{"compound": "Au", "space_group": "Fm-3m", "system": "free-standing 0.77 nm diameter [111] nanowire, 19 atoms per repeat, 300 K, current along the wire", "method": "RPBE on rescaled r2SCAN geometries", "remark": "not checked against measurements; partly reconstructed from the ideal cut", "ballistic conductance at -0.2 eV relative to the Fermi level [G₀]": 3.05, "ballistic conductance at -0.1 eV relative to the Fermi level [G₀]": 3.16, "ballistic conductance at +0.1 eV relative to the Fermi level [G₀]": 4.17, "ballistic conductance at +0.2 eV relative to the Fermi level [G₀]": 5.62}
{"compound": "amorphous InGaZnO4", "system": "O atom (neighbours Ga at 1.83 Å (which has 4 O), Ga at 1.89 Å (4 O), In at 2.16 Å (6 O)), defect-free, quenched sample 5, 1 eV broadening, energy scale calibrated to ZnO's measured peak", "method": "r2SCAN with a full core hole", "remark": "such values missed their lab check; a learned potential made the glass", "oxygen K-edge XAS onset (0.25 Mb cross-section threshold) [eV]": 532.32, "E_centroid (O K-edge XAS, 528–548 eV) [eV]": 538.57, "oxygen K-edge absorption peak energy (1st of 4 peaks) [eV]": 533.5, "energy of the 2nd of 4 peaks in the O K-edge XANES [eV]": 535.7, "photon energy at the 3rd of 4 O K-edge absorption maxima [eV]": 538.6, "O K-edge XAS peak position (4th of 4 peaks) [eV]": 546.4}
{"compound": "dimer-reconstructed Si(100)-(2×1) surface with each dimer atom capped by one H", "system": "etch step (*Si)2(*SiH)SiCl + Cl(g) → Si-Cl-Si, with the radical bridging the two atoms whose bond has parted (Cl• breaking the Si-Si dimer bond), 1.18 nm² slab cell", "method": "HSE06-D3(BJ)//r2SCAN+rVV10", "remark": "not checked against measurements; the product isn't quite the equation's; without the halogen atom's spin-orbit coupling", "best-site reaction energy, ΔEr, with the separated reactants as the zero of energy [eV]": -1.88}
{"compound": "gaseous MgI(NH2)", "system": "name: amidoiodomagnesium", "method": "ωB97M-V without VV10//ωB97X-D3(BJ)", "remark": "not checked against measurements", "mean static electronic polarizability volume α′ [Å³]": 10.3}